Calculated properties

With r2SCAN meta-GGA, we obtain for Sc4Mg3Rh (P4/mmm, #123) an intensity reflection coefficient at 450 nm of 47 %, an intensity reflection coefficient at 550 nm of 50 %, an intensity reflection coefficient at 633 nm of 53 % and an intensity reflection coefficient at 650 nm of 54 %. With r2SCAN meta-GGA, we obtain for Hf4RuRh3 (P4/mmm, #123) an intensity reflection coefficient at 450 nm of 35 %, an intensity reflection coefficient at 550 nm of 37 %, an intensity reflection coefficient at 633 nm of 48 % and an intensity reflection coefficient at 650 nm of 49 %.